First-principles data

According to r2SCAN+U, MnFeF6 (space group P-3) has a transport spin polarization for the optimal current direction of 0.0 %, a maximum altermagnetic spin splitting of 0.00 eV and an average AM spin splitting of 0.000 eV.

At the r2SCAN+U level, FeMoO(PO4) (space group Pnma) shows a transport spin polarization for the optimal current direction of 0.0 %, a maximum altermagnetic spin splitting of 0.00 eV, an average AM spin splitting of 0.000 eV and an energy by which the lowest altermagnetic ordering is favored over its best non-AM competitor of -16.4 meV per magnetic atom.

According to DFT (r2SCAN), Lu$_{2}$CuRuO$_{6}$ (space group P2$_{1}$/m) has a transport spin polarization for the optimal current direction of 0.0 %, a maximum altermagnetic spin splitting of 0.00 eV, an average AM spin splitting of 0.000 eV and an energy by which the lowest altermagnetic ordering is favored over its best non-AM competitor of -0.2 meV per magnetic atom.

At the DFT (r2SCAN) level, NaPrCr2O6 (space group Cmmm) shows a transport spin polarization for the optimal current direction of 0.0 %, a maximum altermagnetic spin splitting of 0.00 eV, an average AM spin splitting of 0.000 eV and an energy by which the lowest altermagnetic ordering is favored over its best non-AM competitor of -84.8 meV per magnetic atom.